## TaHfSi2 (#166)
DFT-PBEsol results
mean atomic volume: 17.5 Å^3/atom

## CdHgZn6S8 (#156)
Stillinger-Weber (force field) results
shear modulus (VRH average): 28.73 GPa
E_Hill: 77.20 GPa
single-crystal elastic constant C11: 124.5 GPa
single-crystal elastic constant C12: 60.72 GPa
single-crystal elastic constant C13: 60.68 GPa
single-crystal elastic constant C33: 127.0 GPa

## Ni8Ge3Si5 (#8), -2.4% uniaxial strain along [010]
DFT-PBEsol results
lattice parameter a: 11.33 Å
unit cell dimension b: 6.563 Å
lattice constant c: 5.280 Å
D_calc: 7.002 g/cc
mean nearest-neighbour distance: 2.287 Å
d_min(Si–first shell): 2.264 Å

## thallium lead triiodide (TlPbI3) (#63), +4.5% shear strain between [001] and [100]
DFT (LDA) results
electron effective mass: 0.35 m_0

## lead hafnium oxide (PbHfO3) (#221), on the lattice of PbTiO3
mBJ results
electron effective mass: 0.31 m_0

## TaNbCo6 (P4/mmm), -1% uniaxial strain along [100]
MACE-MPA-0 (machine-learned potential) results
mean atomic volume: 12.1 Å^3/atom

## MoReS4, nanosheet, on the lattice of MoReSe4
DFT (r2SCAN) results
near-Fermi-level density of states (DOS, window half-width ≈ 0.2 eV): 0.412 states/eV per atom

## zirconium(IV) oxide (ZrO2) (#12)
DFT-PBE results
D_calc: 4.523 g/cc
mean nearest-neighbour distance: 2.014 Å
lattice parameter a: 13.32 Å
unit cell dimension b: 4.006 Å
lattice constant c: 7.096 Å
interaxial angle β in the conventional cell: 107.1 degrees
experimental value: ZrO2 (phase not stated): density = 6.1 g/cm³ (structural zirconia ceramic)